HNEt2 adsorbed on bare W(110), non-dissociative adsorption, θ = 0.88 nm⁻²; r2SCAN+rVV10 (remark: this method missed its lab check); E_slab+ads − E_slab − E_ads,free -1.60 eV
m-HfO2(-111) fluorinated to 18.3 F per nm², top Hf atom (originally bonded to already come out onto the surface, 6.3 Å from its site, and has 6 F) carrying 1 PMe3, surface: rebuilt, cell area: 1.31 nm²; r2SCAN+rVV10 (remark: a state may be metastable; the surface has many rebuilt forms, and lower ones may exist; the surface is metastable, as it has a lower form); Bader charge of the Hf atom 2.77 e; total Bader charge of the ligands 0.26 e; outward displacement of the Hf atom -0.14 Å; shortest bond length between the Hf atom and the surface 2.07 Å; CN of Hf to the surface (remaining bonds, excluding ligands) 3
S substituting for Si at the metastable form of the coincidence interface of Si-terminated NiSi2(111) with N-terminated TiN(111), solute at an Si site, 1.9 Å from the interface plane, 0.88 nm² of interface per solute atom, matching 7:12 surface unit cells, rotated 10.9°, TiN at -2.8% and -2.8% strain; r2SCAN meta-GGA (remark: not checked against measurements; an idealized interface, with no sites tried inside the TiN; the clean interface may be only metastable); energy of the segregated solute minus that of the solute on a substitutional site in bulk NiSi2 -1.27 eV
gaseous InMe2Br, name: bromodimethylindium; r2SCAN-D4//ωB97X-D3(BJ) (remark: not checked against measurements); vertical IE 9.03 eV; adiabatic ionization energy 8.59 eV; adiabatic electron affinity (AEA) 0.98 eV; VDE (anion) 1.81 eV
gas-phase ion-pair formation e⁻ + SiF2(OMe) → SiF(OMe)⁺ + F⁻ + e⁻; B2GP-PLYP-D3(BJ)//ωB97X-D3(BJ) (remark: not checked against measurements); minimum energy thermochemically required for the reaction at 0 K 10.54 eV
aqueous Ti–N bond cleavage by HF and H3O⁺ in the Ti(OH)3-NHTi(OH)3 cluster model of an oxidized titanium nitride surface, 1 M pre-complexed etchant, +3 explicit H2O, new metal-ligand bond forms first; PBE0-D3(BJ)/SMD//B3LYP-D4 (remark: this method missed its lab check; the metal has fewer neighbors than in many solids, so may react far more easily than its film; the metal may hold too few waters; ωB97M-V's barriers on metals are below measured ones; forms with a further bridge, which can be much lower, were left out); Gibbs free energy of activation ΔG‡ at 25 °C for the greatest climb from the reactants or any previously reached minimum 18.7 kJ mol⁻¹; lg(k/s⁻¹) per bond from Eyring theory at 25 °C and c(preassociated etchant) = 1 mol/L 9.5
O interstitial at the asymmetric Σ75 (3 -4 0)/(2 -11 10) grain boundary in fcc Cu (misorientation 52.2°), position 13 in the MLIP stability order of 96 sites (most stable = 1), coverage of 1.04 solute atoms per nm²; PBEsol + Landauer transport (remark: the same calculation in r2SCAN missed its lab check on pure metals' clean boundaries; may depend on the cell's size); ΔγGB (specific resistance change from the clean GB) 0.11 fΩ m²; specific resistance 0.305 fΩ m²; average electron reflection coefficient 26.3 %; ballistic Landauer conductance per unit area 0.8620 ×10¹⁵ S/m²
adsorbate-free Mo(110), C atom (bonded to 3 H and C; one of 3 alike) of intact adsorbed GaEt3, coverage = 0.89/nm2; RPBE ΔSCF on r2SCAN+rVV10 geometries (remark: its lab check passed, but had no case like this; at best metastable, as a reacted form is lower); BE(C 1s) relative to the Fermi edge with single-line experimental calibration 284.64 eV
AuIn2 (Fm-3m, No. 225), r2SCAN-optimized geometry; r2SCAN meta-GGA; ballistic conductance per unit area across the (001) plane 0.666 ×10¹⁵ S/m²; ballistic conductance per unit area across the (110) plane 0.667 ×10¹⁵ S/m²; ballistic conductance per unit area across the (111) plane 0.691 ×10¹⁵ S/m²
loss of one O atom from adsorbed RuO(C6H6) to the Ru(0001) surface, leaving Ru(C6H6)* and O*; optB88-vdW//rev-vdW-DF2 (remark: this method puts whole depositions too far uphill); reaction energy with each species adsorbed separately -0.66 eV
silicon (Fd-3m, No. 227), sheared along [11-2] on (111) with all other stress components relaxed to a constant 2 GPa hydrostatic tension, stress and strain in excess of their hydrostatic values; r2SCAN meta-GGA; strain along the plane normal under 21% shear 0.1 %; strain along the plane normal under 24.5% shear 0.0 %; strain along the plane normal under 28% shear -0.3 %; strain along the plane normal under 31.5% shear -0.5 %; strain along the plane normal under 35% shear -0.9 %; strain along the plane normal under 38.5% shear -1.3 %
amorphous In-Ga-Zn oxide (In:Ga:Zn = 3:2:1), In atom (bonded to 5 O; 3.96 Å from the defect) at an O vacancy (charge 0; the missing O was bonded to 3 In and 1 Ga; nearest metals Ga at 1.4 Å, In at 1.8 Å, In at 2.3 Å, In at 2.9 Å and Ga at 3.7 Å); LAK on r2SCAN geometries (remark: such values missed their lab check, which had only other elements; a learned potential made the glass; the structure isn't a minimum in HSE06); ¹¹⁵In C_Q 214 MHz
non-crystalline In–Ga–Zn oxide with [In]:[Ga]:[Zn] = 1:4:1, O atom (bonded to 1 In and 2 Ga at 1.83 to 2.16 Å) (the higher in coupling of 2 such), pristine, quenched model 1; HSE06 on r2SCAN geometries (remark: such values missed their lab check; a learned potential made the glass); ¹⁷O C_Q 5.62 MHz
non-crystalline In–Ga–Zn oxide with [In]:[Ga]:[Zn] = 10:1:1, H atom (neighbours In at 1.85 Å (which has 4 O), In at 2.01 Å (4 O); nearest O at 2.58 and 2.63 Å) at an O vacancy holding one H (charge +1; as H on metal; the missing O was bonded to 4 In; nearest metals In at 2.2 Å, In at 2.2 Å, In at 2.5 Å, In at 3.1 Å and Zn at 3.4 Å); HSE06 on r2SCAN geometries (remark: such values missed their lab check, which had only other elements; a learned potential made the glass); ²H quadrupole coupling constant C_Q 0.053 MHz; asymmetry parameter η of the electric field gradient tensor 0.42
freestanding (110)-oriented monoclinic HfO2 (P21/c) thin film with a thickness of 8 cation layers, under +1.5% biaxial strain, clean surfaces; r2SCAN+rVV10 (remark: not checked against measurements); surface energy per unit area (mean of both faces, relative to the equally strained crystal) 1.84 J m-2; E − E_bulk(monoclinic P21/c, unstrained) 577.4 meV per cation; parent-crystal energy at the film's strain, referenced to the bulk monoclinic P21/c phase at zero strain 17.5 meV per cation; abs(E_vac(top face) − E_vac(bottom face)) 0.00 eV
tantalum arsenide (I4_1md, No. 109), free-standing [100] nanowire (d = 1.01 nm), 16-atom Ta8As8 repeat unit, axial transport at 300 K; PBEsol on rescaled r2SCAN geometries (remark: not checked against measurements; partly reconstructed from the ideal cut); ballistic conductance Gb 3.02 G₀; ballistic conductance per unit cross-sectional area 0.293 ×10¹⁵ S/m²; (G_bal/A)/(G_bal/A)_bulk 7.23; σ/σ_bulk (same constant τ) 3.00
Al3Ni (Pnma), antisite disorder, long-range order parameter 0.00, where 1 is ordered and 0 random; DFT (PBEsol) (remark: the lattice partly rebuilt itself on relaxing; a cell changed shape, which a film might not allow); rms displacement u_rms of atoms from their lattice sites 1.2 Å; largest principal strain against the perfect crystal at equal volume (in any cell, uncertain by up to 2 points) 8.8 %
the gas-phase ligand exchange CuI + Si2H6 → CuH + SiH3SiH2I; collision-limit rate theory on PW6B95-D3(BJ)//ωB97X-D3(BJ) (remark: not checked against measurements; no saddle was found, and the real rate may be far lower); log10 of the upper-bound bimolecular rate constant in cm³/(molecule·s) at 100 °C (high-pressure limit) -21.1; log10 of the upper-bound bimolecular rate constant in cm³/(molecule·s) at 200 °C (high-pressure limit) -18.6; log10 of the upper-bound bimolecular rate constant in cm³/(molecule·s) at 300 °C (high-pressure limit) -16.9; log10 of the upper-bound bimolecular rate constant in cm³/(molecule·s) at 400 °C (high-pressure limit) -15.7
gaseous MoOI2, name: diiodooxomolybdenum; ωB97M-V//ωB97X-D3(BJ); I 5p character of the vertically ionized orbital 56 %; Mo 4d character of the vertically ionized orbital 43 %; RMS radius of the vertically ionized orbital 2.2 Å
reaction MoHCl4(g) + e⁻ → MoHCl3(g) + Cl⁻(g); PBE0-D3(BJ)//ωB97X-D3(BJ) (remark: not checked against measurements); minimum energy thermochemically required for the reaction at 0 K -1.18 eV
gaseous HfF(NMe2)⁻, doublet, anion of: (dimethylamido)fluorohafnium; ωB97X-D3(BJ); hafnium–fluorine distance 1.963 Å; hafnium–nitrogen distance 2.079 Å; F–Hf–N angle 136 deg
N on Se's site beside N on Se's site across the layer in free-standing monolayer 2H-WSe2; HSE06 hybrid DFT (remark: not checked against measurements); complex binding energy (positive means attraction) for neutral defects 0.16 eV
gas-phase dissociation SiCl2(py)⁺ → SiCl2 + pyridine⁺, py: pyridine; ωB97M-V//ωB97X-D3(BJ) (remark: not checked against measurements); D(0 K) 2.86 eV
alpha-gallium nitride, W_i; r2SCAN with HSE06 band edges (remark: a lower state may be missing; spin-orbit coupling matters here, and is left out; less sure for a partly filled d or f shell; a charge may not be stable; an unsure finite-size correction; the host's gap may be too narrow); E(5+/4+) - E_VBM 0.30 eV; E_CBM - E(5+/4+) 2.92 eV
C dangling bond with three Si neighbors and an added F atom near the polar 4H-SiC/SiO2 interface, 0.9 Å into the 4H-SiC from its (000-1) carbon-face interface with SiO2 (interface 2); HISS (remark: one site in one model; the site was built around H, so may be tight; a lower structure may be missing; not checked against measurements); reaction energy of defect passivation against molecular F2, with the Fermi level half the band gap above the 4H-SiC valence band edge (positive if endothermic, negative if exothermic) -2.91 eV; passivation reaction energy (negative if exothermic) from HF, releasing 1/2 H2 (Fermi level at mid-gap of 4H-SiC) 0.13 eV
polar orthorhombic (Pca21) HfO2 with Y on 12.5% of the cation sites, Si on 6.25% of the cation sites and compensating vacancies on 3.12% of the O sites, stress-free, one quasi-random Hf26Y4Si2O62 cell, single domain, axis 1 the long one and 3 along the polarization as counted from fluorite; HSE06 hybrid DFT (remark: not checked against measurements; the polar phase is strongly distorted; functionals disagree widely); piezoelectric tensor component d33 -2.1 pm/V; piezoelectric strain coefficient d33,f of a laterally clamped film, along c -4.34 pm/V
oxygen vacancy near the a-La2O3/a-HfO2 interface, 3.5 Å from interface 2 in a-La2O3, coordinated by 4 La; HSE06 hybrid DFT (remark: one site in one model; a lower electronic state wasn't relaxed; includes a wider rearrangement of the stack; not converged with the cell's size; this method missed its lab check; includes rebonding); vertical defect level above the valence band edge of amorphous La2O3, charge state +1 to 0 4.84 eV; energy gained by relaxing the defect in charge state 0 from the geometry of charge state +1 1.14 eV; vertical defect level above the valence band edge of amorphous La2O3, charge state 0 to +1 2.92 eV; energy gained by relaxing the defect in charge state +1 from the geometry of charge state 0 0.79 eV; mass-weighted displacement ΔQ between charge states +1 and 0 19.9 amu^½ Å
L12 InMg3, r2SCAN-optimized geometry; r2SCAN + Boltzmann transport with a constant mean free path (remark: not checked against measurements); [ρ(B) − ρ(0)]/ρ(0) (orbital, B ⊥ J, mean of three axes, Bλ = 100 T nm) 2.4 %; [ρ(B) − ρ(0)]/ρ(0) (orbital, B ⊥ J, mean of three axes, Bλ = 1000 T nm) 48 %; longitudinal orbital MR (three-axis average, field × mean free path = 100 T nm) 1.7 %; longitudinal orbital MR (three-axis average, field × mean free path = 1000 T nm) 29 %
GaN (wurtzite), Gd content 16.7% of cation sites, (0001) film, in-plane biaxial strain -1%, a single quasi-random Ga40Gd8N48 configuration; r2SCAN meta-GGA (remark: not checked against measurements); √(C33^D/ρ) 6.82 km/s
bixbyite In2O3 (Ia-3), interstitial Ag, in the lowest form on its migration path; HSE06 hybrid DFT (remark: not checked against measurements); trace of the relaxation volume tensor for q = +1, EF at the VBM 14.9 Å³; relaxation volume at charge +1, Fermi level at the bottom of the conduction band 20.8 Å³
amorphous SiO2 with 4.1×10¹⁴ OH/cm², reaction O-H* + Ru(EtCp)(dmpd) → O-Ru(EtCp)* + Hdmpd (Ru(EtCp)(dmpd) = (2,4-dimethylpentadienyl)(ethylcyclopentadienyl)ruthenium) at a full inhibitor layer of acetic acid (bound by AcOH + OH* → C2H3O2* + H2O; 3.4 per nm²), 1.45 nm² supercell, gas pressure 10 Pa; transition-state theory on optB88-vdW//r2SCAN+rVV10 (remark: not checked against measurements; crowded by its periodic images; from a constrained structure, not a true saddle; one patch of a glass that a learned potential made; the slab has a lower form; with estimated vibrations); Arrhenius activation energy for reaction from the adsorbed state (250 °C) 1.62 eV; log10 of the forward rate constant from the adsorbed state (s⁻¹) at 250 °C -2.2
single C atom inserted into amorphous Ru50Ta50, in one cell, at the most stable site, with nearby atoms Ru 2.10, Ta 2.14, Ta 2.15, Ru 2.17, Ta 2.17, Ta 2.21 Å away, without zero-point energy; r2SCAN meta-GGA (remark: not checked against measurements; a learned potential made the glass); solution energy at the most stable site (per atom, from diamond) -1.01 eV